Calculated properties

We ran PBEsol on Co2Cu5 (Immm) and found that its min. optical phonon freq. at Γ (imag. as negative) is 68.40 1/cm.
We ran r²SCAN+SOC on a (001)-oriented Rh4Pt surface (I4/m) (7.6 Å film) and found that its N(E) within ~0.2 eV of E_F is 1.773 states/eV per atom.
We ran PBEsol on a (001)-oriented Ba2HfO4 surface (I4/mmm) (6.7 Å film) (remark: doubtful) and found that its E_vac − E_CBM is 1.16 eV.
When Ag3Cd2HgP3S12 (C2) is calculated with LDA (remark: doubtful: it includes the strain energy of another functional's geometry), the formation energy is -0.36 eV atom⁻¹.
We ran r²SCAN on the (100) surface of NbPd2 (I4/mmm) (10.0 Å film) and found that its mean distance to the closest neighbouring atom is 2.672 Å, its film thickness measured between the outermost atomic centers is 8.341 Å and its closest atom–atom distance is 2.630 Å.
We ran HSE06 on the H(i)^0 defect in Fr3Cu3As2 (R-3m) (32-atom cell, from the pure elements) (remark: doubtful: it includes the strain energy of another functional's geometry) and found that its energy of formation is 1.61 eV.
We ran PBEsol on ZrIr2Si (Cmcm) and found that its N(E) within ~0.2 eV of E_F is 0.576 states/eV per atom, its polycrystalline shear modulus in the Voigt-Reuss-Hill approximation is 104.1 GPa, its modulus of elasticity (Hill average) is 274.2 GPa, its isotropic Poisson ratio (VRH) is 0.317, its longitudinal wave speed c_L in a polycrystal is 5.331 km s⁻¹ and its shear sound speed (polycrystalline) is 2.759 km s⁻¹.
We ran PBEsol on the (11-20) surface of SrAu3 (R-3m) (9.3 Å film) and found that its E_vac − E_F is 4.27 eV.
We ran PBEsol on the U(i)^0 defect in UCd2O5 (C2/c) (32-atom cell) and found that its calculated widest gap in the density of states around E_F is 1.906 eV and its calculated energy gap between occupied and unoccupied states is 0.000 eV.
We ran EV93 on the Bi(Ca) defect in CaMgAsO4F (C2/c) (1 in 4) and found that its M_tot per cell is 0.999 μB and its largest local magnetic moment (spin contribution) is 0.492 μB.
When the (001) surface of Sr2NF (Fd-3m) (10.6 Å film) is calculated with r²SCAN, the surface energy σ is 0.54 J/m².
When a (010)-oriented MnFeS3 surface (P2_1/m) (6.5 Å film) is calculated with HSEsol, the total magnetic moment per atom is 1.00 μB per atom.